DFT results

formula; case; theory; remark; E_seg, 6th → 2nd atomic layer (4-fold site), negative if favorable [eV]; sixth-to-second-layer segregation energy for the threefold site, negative if favorable [eV]; ΔE_seg (L6 → L4), <0 favourable [eV]
clean InAs(001)-β2(2×4); neutral Ga atom on In's site, 2.96 nm² cell; RPBE//r2SCAN+rVV10; r2SCAN+rVV10 missed its lab check; 0.16; 0.09; -0.03